Computed values

PBEsol gives ThCr2Si2-type BaRh2As2 in I4/mmm (-1% uniaxial strain along [100]) a near-Fermi-level density of states (DOS, window half-width ≈ 0.2 eV) of 0.635 states/eV per atom, an E_strain of 0.769 meV atom⁻¹ and an axial stress under uniaxial loading (tensile positive) of -1.141 GPa.

PBEsol predicts that orthorhombic Pd2GeSi in Pmc2_1, no. 26 (biaxial ε_∥ = +1.5%, (001) plane) has a near-Fermi-level density of states (DOS, window half-width ≈ 0.2 eV) of 0.261 states/eV per atom, an E_strain of 5.072 meV atom⁻¹ and a direction-averaged in-plane stress σ_ip (positive for tension) of 3.521 GPa.

PET-OMAD-S (machine-learned potential) gives monoclinic VMo3C2 in Pc, no. 7 (remark: without LO-TO splitting) a highest-frequency Γ mode without LO–TO splitting of 724 cm⁻¹.

GFN1-xTB (tight binding) predicts that tetragonal In2PAs in P-4m2, no. 115 (at 4 GPa) has a min. optical phonon freq. at Γ (imag. as negative) of -27.31 cm⁻¹.

PBE gives zincblende SiGe an atomic volume of 22 Å³/atom.

PBEsol predicts that a two-dimensional (2D) nanosheet of Hf4MoSe10 has a near-Fermi-level density of states (DOS, window half-width ≈ 0.2 eV) of 0.452 states/eV per atom.

PBE0 predicts that orthorhombic NaV2O5 in Pmmn, no. 59 has a magnetization M of 0.1 Bohr magnetons per atom.

LDA gives AlGaN2 in C2/m an atomic volume of 15 Å³/atom.